Simulation summary

We ran r²SCAN+D3(BJ) on ZrV2Se6 [P-31m] and found that its DOS within ~0.2 eV of E_F is 0.563 states/eV per atom, its spin polarization P close to the Fermi level is 80.23 % and its largest local spin magnetic moment μ_spin is 1.418 μB. We ran optPBE-vdW on OsBi6O12 [#148] and found that its average volume per atom is 15.5 A^3/atom. We ran MACE-MPA-0 (machine-learned potential) on PtCo2Ge2 [#127] and found that its lowest Γ-point phonon frequency excluding acoustic modes (imaginary reported as negative) is 30.82 cm-1. When Na2AsGeH [#11] is calculated with r²SCAN+rVV10, the ρ is 3.290 g/cm3, the mean NN distance is 2.087 Å, the lattice constant a is 5.819 Å, the unit cell dimension b is 3.750 Å, the c is 9.259 Å and the β (conventional cell) is 103.6 deg. We ran CHGNet 0.3.0 (machine-learned potential) on Ruddlesden–Popper Sr4Cr3O10 (-0.8% (001) biaxial strain) (remark: not the ground state) and found that its strain energy E_s is 0.491 meV per atom and its direction-averaged in-plane stress σ_ip (positive for tension) is -0.576 GPa. When BaZn2Si2O7 [#63] (sheared by +4.5% between the [100] and [001] axes) is calculated with SCAN0, the theoretical direct gap E_g,dir is 6.396 eV and the median ħω of optical transitions is 14.51 eV. We ran SevenNet-0 (machine-learned potential) on MoAu3 [#139] and found that its stiffness matrix element C44 is 20.31 GPa, its VRH Poisson's ratio is 0.461, its longitudinal wave velocity of the polycrystalline aggregate is 3.363 km s⁻¹, its speed of sound (shear waves, polycrystal) is 0.903 km s⁻¹ and its Debye characteristic temperature from elastic data is 118.5 K. When Mo2V2FeCoGa2 [#115] is calculated with PET-OMat-S (machine-learned potential), the Voigt–Reuss–Hill shear modulus is 52.72 GPa, the Hill Young's modulus E_H is 143.6 GPa, the stiffness matrix element C11 is 263.4 GPa, the stiffness matrix element C12 is 102.7 GPa, the stiffness matrix element C13 is 154.0 GPa and the stiffness matrix element C33 is 211.5 GPa. When AgScInAl [#47] (uniaxial strain ∥ [010]: -1.5%) is calculated with SCAN+rVV10, the theoretical bandgap energy is 0.00 eV. When MgBi2O6 [#65] is calculated with HSE12, the theoretical direct gap E_g,dir is 0.676 eV. Experiment gives MgBi2O6 (P42/mnm) an optical gap of 1.61 eV (diffuse reflectance). We ran r²SCAN on Nb2Pd4InGa [#47] and found that its average volume per atom is 16.0 A^3/atom. When half-Heusler TiPtGe [#216] (sheared by +2.4% between the [001] and [110] axes) is calculated with PBEsol+DMFT, the theoretical bandgap energy is 0.78 eV.